SiC [#216], substitutional Ga on the Si site at the Si-core 90° Shockley partial, Burgers vector 1/6⟨112⟩, line along ⟨110⟩, glide plane (111), core structure: glide set, with the double-period reconstruction, one defect per 12.3 Å of line; HSE06 on r2SCAN geometries (remark: the same calculation in r2SCAN missed its lab check in Si); binding energy to the dislocation (positive = attractive) at a Fermi level 0.64 eV above the VBM: 2.09 eV; binding energy to the dislocation (positive = attractive) at a Fermi level 2.23 eV above the VBM: 0.62 eV
Si [Fd-3m], Cr on Si's site at the 30° Shockley partial, Burgers vector 1/6⟨112⟩, line along ⟨110⟩, glide plane (111), core structure: glide set, with its core atoms paired along the line, one defect per 15.4 Å of line; r2SCAN meta-GGA (remark: this method missed its lab check); binding energy to the dislocation (positive = attractive) at a Fermi level 0.14 eV above the VBM: 0.49 eV; binding energy to the dislocation (positive = attractive) at a Fermi level 0.73 eV above the VBM: 0.88 eV